Mg₂Ge₂P₃Sb [C2, no. 5] / r2SCAN / cell volume per atom: 24 Å³/atom
Ga₂InAs₂Sb [Imm2, no. 44] / PET-MAD-S 1.6 (machine-learned potential) / cell volume per atom: 26 Å³/atom
Sr₃BaO₈ [Immm, no. 71] / r2SCAN+D3(BJ) / cell volume per atom: 14 Å³/atom
Pb₄S₂SeTe [R-3m, no. 166] / PBEsol / cell volume per atom: 28 Å³/atom
Ni₁₂WRe₂ [I4/m, no. 87] / HSE06 / cell volume per atom: 11 Å³/atom
SnZnMgO₄ [Imma, no. 74] / rigid-ion Morse (force field) / cell volume per atom: 11 Å³/atom
In₃ZrHf₃ [P6₃/m, no. 176] / r2SCAN / cell volume per atom: 22 Å³/atom
Hf5TiMo2C4N4 [C2] / PET-OMAD-S (machine-learned potential) / cell volume per atom: 11 Å³/atom
CaSrBa₂ [R3m, no. 160] / r2SCAN / cell volume per atom: 57 Å³/atom
AlNi₅As [P4/mmm, no. 123] / r2SCAN / cell volume per atom: 12 Å³/atom
Ni₃Mn₂ [C2/m, no. 12] / PBEsol / cell volume per atom: 10 Å³/atom
Bi₂S₂Se [Immm, no. 71] / HSE06 / cell volume per atom: 30 Å³/atom
Al₂SSe₂ [Imm2, no. 44] / HSE06 / cell volume per atom: 24 Å³/atom
Na₂K₃I₅ [Immm, no. 71] / r2SCAN / cell volume per atom: 40 Å³/atom
Bi₄Ga₃AlCd₄Te₄ [R3m, no. 160] / PBEsol / cell volume per atom: 33 Å³/atom
VNb₂O₆ [C2/m, no. 12] / r2SCAN / cell volume per atom: 12 Å³/atom